Formula, Symmetry, System, measured, Theory, Result
monoclinic gallium niobium oxide GaNbO4, P2/c, "Ta dopant on a Nb site (Ta(Nb)), 1 of 8 replaced", -, HSE, lattice parameter a 4.603 Å; lattice parameter b 5.569 Å; unit cell dimension c 4.944 Å; mean distance between the dopant and its 6 nearest neighbours 1.990 Å; relative variation of the volume per atom 0.105 %
monoclinic magnesium cobalt nickel nitride MgCoNi2N, P2/m, -, -, r²SCAN, lattice parameter a 3.726 Å; lattice parameter b 3.811 Å; unit cell dimension c 3.811 Å
monoclinic WMo3Se7Te, Pm, -, -, r²SCAN+rVV10, lattice parameter a 5.768 Å; lattice parameter b 3.332 Å; unit cell dimension c 13.31 Å
cubic BaZrO3, Pm-3m, -, a = 4.192 Å (cubic perovskite), HSE, lattice parameter a 4.192 Å